At the r2SCAN meta-GGA level, Tc2Cr2Ti3(01-15) in R-3m, rhombohedral shows a workfunction of 3.71 eV.
At the r2SCAN meta-GGA level, W2Ge3Si(001) in P-4m2, tetragonal shows a workfunction of 4.65 eV.
At the r2SCAN meta-GGA level, TaTiBa2O6(210) in Fm-3m, cubic shows a workfunction of 1.74 eV.
At the r2SCAN meta-GGA level, Hf3BN(211) in Pnma, orthorhombic shows a workfunction of 4.09 eV.
At the r2SCAN meta-GGA level, IrOs3(20-21) in P6_3/mmc, hexagonal shows a workfunction of 5.33 eV.
According to r2SCAN meta-GGA, marcasite-type CoN2(101) has a workfunction of 4.31 eV.
According to r2SCAN meta-GGA, AlGa2Mn3(151) in Cmmm, orthorhombic has a workfunction of 4.43 eV.
According to r2SCAN meta-GGA, Cu3Au-type Pt3Ni(221) has a workfunction of 5.14 eV.
According to r2SCAN meta-GGA, the (116) surface of Ni8Al2Si in I4/mmm (no spin) has a workfunction of 4.97 eV.
At the r²SCAN+rVV10 level, Ag3SbTe4(11-1) in C2/m, monoclinic shows a workfunction of 4.93 eV.
According to r2SCAN meta-GGA, PdSe(0001) in R-3m, rhombohedral has a workfunction of 5.51 eV.
At the r2SCAN meta-GGA level, PtGeTe(100) in P2_13, cubic shows a workfunction of 4.81 eV.
At the r2SCAN meta-GGA level, Pd5Ti2(31-2) in C2/c, monoclinic shows a workfunction of 4.37 eV.
According to r²SCAN+rVV10, WErHoB6(041) in Pbam, orthorhombic has a workfunction of 3.79 eV.
At the DFT (PBEsol) level, Ta3TiSi2(113) in Cmmm, orthorhombic shows a workfunction of 4.38 eV.
According to RPBE, PdCo(061) in Cmcm, orthorhombic has a workfunction of 4.59 eV.